* monoclinic K₃Sc₃Zr₂O₁₀ (space group Cm, #8): r2SCAN+rVV10 modulus of rigidity (G) 40 GPa
* orthorhombic K₂Hg₃Se₄ (space group Pbcn, #60): r2SCAN+rVV10 modulus of rigidity (G) 12 GPa, modulus of elasticity 32 GPa
* B2 RhZn: PBE modulus of rigidity (G) 74 GPa, modulus of elasticity 194 GPa
* orthorhombic EuMnB₄ (space group Cmmm, #65): r2SCAN modulus of rigidity (G) 166 GPa, modulus of elasticity 370 GPa
* tetragonal Pt₂CuGa₄ (space group P4/mmm, #123): r2SCAN modulus of rigidity (G) 21.4 GPa, modulus of elasticity 60.9 GPa
* orthorhombic CuAlSe₂ (copper aluminum selenide) (space group Pna2₁, #33): r2SCAN modulus of rigidity (G) 31 GPa, modulus of elasticity 81 GPa
* trigonal Mg₂ZnSb₂ (space group P3m1, #156): r2SCAN+rVV10 modulus of rigidity (G) 23 GPa, modulus of elasticity 60 GPa
* orthorhombic EuScAl₂O₆ (space group Pmc2₁, #26): r2SCAN modulus of rigidity (G) 122 GPa, modulus of elasticity 308 GPa
* scheelite-type lutetium vanadate: r2SCAN modulus of rigidity (G) 67 GPa, modulus of elasticity 177 GPa
* monoclinic V₂O₅ (divanadium pentoxide) (space group C2/m, #12): r2SCAN+rVV10 modulus of rigidity (G) 30 GPa, modulus of elasticity 77 GPa
* full-Heusler Ru₂VGa: PBE modulus of rigidity (G) 113 GPa, modulus of elasticity 293 GPa
* cubic Sr₃BiI₃ (space group Pm3̄m, #221): r2SCAN modulus of rigidity (G) 15 GPa, modulus of elasticity 38 GPa